## dissociation of CO from adsorbed Rh(acac)(CO)2, leaving Rh(acac)(CO)* and CO*, on Rh(211) with 7.9 O per nm² precovered, 1.78 nm² cell, acac: acetylacetonate
harmonic transition-state theory on r2SCAN+rVV10//rev-vdW-DF2 results
remark: the same calculation in rev-vdW-DF2 missed its lab check on clean surfaces' barriers; the surface itself rearranges; the slab's lower magnetic state isn't used; may be too fast, as any rise to the separated fragments isn't counted
log10 k_fwd (s⁻¹) at 200 °C: 6.6
log10 k_fwd (s⁻¹) at 300 °C: 7.5
log10 k_fwd (s⁻¹) at 400 °C: 8.2

## reaction chd* → cyclo[CH2CHCHCHCHCH]* + H* on Ir(111) precovered with 3.1 acac per nm², 1.61 nm² cell, acac: acetylacetonate, chd: 1,3-cyclohexadiene
harmonic transition-state theory on RPBE//rev-vdW-DF2 results
remark: the layer has a lower arrangement that the search missed; the layer rearranges into a higher form than its reference, and a lower one may exist; the search may have missed a lower arrangement of the layer; may be too fast, as any rise to the separated fragments isn't counted; the reactant is unbound in this method, so this means little
log10 k_fwd (s⁻¹) at 200 °C: -18.7
log10 k_fwd (s⁻¹) at 300 °C: -13.8
log10 k_fwd (s⁻¹) at 400 °C: -10.3

## bond-breaking step (CH3)2NNH2* → CH3N(CH2)NH2* + hydrogen adatom on molybdenum (110) with a preadsorbed CO density of 10.7 nm⁻², in-plane cell area 1.12 nm²
harmonic transition-state theory on rev-vdW-DF2 results
remark: this method missed its lab check on clean surfaces' barriers; the barrier may be too high, as the path starts above the reactants' lowest state; may be too fast, as any rise to the separated fragments isn't counted; further bonds break past the saddle
log10 k_fwd (s⁻¹) at 200 °C: 4.5
log10 k_fwd (s⁻¹) at 300 °C: 6.1
log10 k_fwd (s⁻¹) at 400 °C: 7.2

## the reaction Zr(CH3C(CH2)CH3)Br3* → ZrBr3* + CH3C(CH2)CH3* on Al-terminated D023-ZrAl3(110)
harmonic transition-state theory on optB88-vdW//rev-vdW-DF2 results
remark: the same calculation in rev-vdW-DF2 missed its lab check on barriers; close to its periodic image, so may depend on the cell's size
log10 k_fwd (s⁻¹) at 200 °C: 2.0
log10 k_fwd (s⁻¹) at 300 °C: 4.0
log10 k_fwd (s⁻¹) at 400 °C: 5.5
log10(k_rev/s⁻¹) at 300 °C, per site at unit coverages: 6.7